compound	symmetry	lab value	theory	remark	formation energy [eV/atom]
TlMnF6	R-3, rhombohedral	-	r²SCAN	-	-2.37
V3WGe8	Immm, orthorhombic	-	SOGGA11	doubtful: it includes the strain energy of another functional's geometry	-0.18
IrSnSe4	P2/m, monoclinic	-	SCAN	doubtful: it includes the strain energy of another functional's geometry	-0.35
W3Co3Pt2	Pmm2, orthorhombic	-	r2SCAN-L	doubtful: it includes the strain energy of another functional's geometry	0.15
ZnGeAs2	P-4m2	ZnGeAs2 (I-42d): formation enthalpy -73.2 kJ/mol	PET-OMat-S (machine-learned potential)	-	-0.14
Ru2Co3Ni2	R3m, rhombohedral	-	r²SCAN	not the ground state	0.17
Sr3HfGeO7	I4mm, tetragonal	-	r²SCAN	-	-3.10
Sr3Bi2Se6	R-3m	-	vdW-DF2	doubtful: it includes the strain energy of another functional's geometry	-1.41
HgMg4S2Te3	R3m	-	r²SCAN	-	-1.04
Pt2NiCu3	C2/m, monoclinic	-	r²SCAN	-	-0.12
Na2InBO4	I-4	-	PBEsol	-	-1.90
CoNi2Ag3Pt6	Pm, monoclinic	-	PBEsol	-	0.06
Au3PS4	I-42m	-	PBEsol	-	0.03
InGa4NAs4	R3m	-	HSE06	-	-0.30
Hf2Si5C7	R3m, rhombohedral	-	PET-OMat-S (machine-learned potential)	-	-0.10
Zn5CuSiO8	Immm	-	WC	doubtful: it includes the strain energy of another functional's geometry	-1.50
Hf2Ir2Co2InPb	P-4m2, tetragonal	-	BLYP	doubtful: it includes the strain energy of another functional's geometry	-0.20
Ba2Pd3	R-3m, rhombohedral	-	PBEsol	-	-0.39
NaUS4	R-3m, rhombohedral	-	HSE06	-	-0.95
Al5N3PAs	C222	-	HSE06	-	-0.91
Nb3WTi2C6	C2/m, monoclinic	-	SevenNet-0 (machine-learned potential)	-	-0.58
Ti2HfMoC4	C2/m, monoclinic	-	r²SCAN	-	-0.81
ZrGaAl2	I4/mmm, tetragonal	-	r²SCAN	-	-0.53
Pb4Cu4TeSSe4	P-1	-	r²SCAN	-	-0.36
YLu5Ru4Ni2	I4/mmm, tetragonal	-	HSE06	-	-0.55
Cd2LaAuTe4	P2/m, monoclinic	-	AM05	doubtful: it includes the strain energy of another functional's geometry	-0.43
CaCo3SiGe3O12	R-3, rhombohedral	-	HSE06	-	-1.91
Ce5P4S	Immm, orthorhombic	-	PET-OMat-S (machine-learned potential)	-	-1.64
CuGaSiTe4	I-4, tetragonal	-	HSE06	-	-0.29
WMo3VC5	Amm2, orthorhombic	-	vdW-DF-cx	doubtful: it includes the strain energy of another functional's geometry	-0.25
TiFe2In	P4/mmm, tetragonal	-	MACE-MPA-0 (machine-learned potential)	-	0.00
Ag8In3Bi	R3m, rhombohedral	-	PBEsol	-	0.01